Compound	Case	Method	Remark	log10 of the net rate per site in s⁻¹ at 150 °C, for this reaction in the absence of competing ones	log10 of the net rate per site in s⁻¹ at 250 °C, for this reaction in the absence of competing ones	log10 of the net rate per site in s⁻¹ at 350 °C, for this reaction in the absence of competing ones
bare TiN(100)	reaction [C3H4F3S]* + Ru(tmm)(CO)3 → [C3H4F3S]Ru(tmm)(CO)2* + CO (Ru(tmm)(CO)3 = tricarbonyl(trimethylenemethane)ruthenium) at a full inhibitor layer of CF3C2H4SH (bound by CF3C2H4SH → C3H4SF3* + ½ H2; 5.6 per nm²), less one molecule per cell,, 1.78 nm² cell, gas at 10 Pa	transition-state theory on optB88-vdW//r2SCAN+rVV10	not checked against measurements; from a constrained structure, not a true saddle; its electronic state is in doubt; the final products' energy is unknown; with estimated vibrations	-49.2	-40.3	-34.1
pristine Cu(111)	reaction [C5H7O2]* + Ru(PhEt)(Et-chd) → [C5H7O2]Ru(PhEt)* + Et-chd (Ru(PhEt)(Et-chd) = (1-ethyl-1,4-cyclohexadiene)(ethylbenzene)ruthenium) at a full inhibitor layer of acetylacetone (enol) (bound by Hacac → C5H7O2* + ½ H2; 2.7 per nm²), less one molecule per cell,, surface cell area 1.48 nm², p = 10 Pa	transition-state theory on optB88-vdW//r2SCAN+rVV10	not checked against measurements; from a constrained structure, not a true saddle; the constraint may raise the top; the true top may be higher; with estimated vibrations	-2.9	-2.0	-1.5
a-HfO2 with an OH site density of 6.7 sites/nm²	reaction O-H* + ZrCp(NMe2)3 → O-Zr(C5H5)(NMe2)2* + HNMe2 (ZrCp(NMe2)3 = (cyclopentadienyl)tris(dimethylamido)zirconium) at a full inhibitor layer of aniline (bound by aniline + OH* → C6H6N* + H2O; 4.2 per nm²), surface cell area 1.19 nm², p = 10 Pa	transition-state theory on rev-vdW-DF2//r2SCAN+rVV10	not checked against measurements; a surface atom is drawn up, over an unknown barrier; from a constrained structure, not a true saddle; one patch of a glass that a learned potential made; with estimated vibrations	-23.2	-19.8	-17.5
pristine W(110)	reaction HfCl4 → HfCl3* + Cl* at a full inhibitor layer of imidazole (bound by imidazole → C3H3N2* + ½ H2; 6.1 per nm²), surface cell area 1.48 nm², p = 10 Pa	transition-state theory on r2SCAN+rVV10	not checked against measurements; the inhibitors move aside, over an unknown barrier; the product can fall back, so it assumes a further step that takes 1 s; with estimated vibrations	-19.1	-18.1	-17.4
a-SiO2 with an OH site density of 4.1 sites/nm²	reaction [C7H5O2]* + Ru(tmm)(CO)3 → [C7H5O2]Ru(tmm)(CO)2* + CO (Ru(tmm)(CO)3 = tricarbonyl(trimethylenemethane)ruthenium) at a full inhibitor layer of benzoic acid (bound by PhCOOH + OH* → C7H5O2* + H2O; 3.4 per nm²), less one molecule per cell,, surface cell area 1.45 nm², p = 10 Pa	transition-state theory on ωB97M-V//r2SCAN+rVV10	not checked against measurements; an unconfirmed saddle; one patch of a glass that a learned potential made; the slab has a lower form; with estimated vibrations	-10.2	-8.1	-6.7
pristine Ru(0001)	reaction HfCl4 → HfCl3* + Cl* at a full inhibitor layer of benzenethiol (bound by PhSH → C6H5S* + ½ H2; 1.9 per nm²), less one molecule per cell,, surface cell area 1.57 nm², p = 10 Pa	transition-state theory on r2SCAN+rVV10	not checked against measurements; the product can fall back, so it assumes a further step that takes 1 s; with estimated vibrations	-1.2	-0.9	-0.6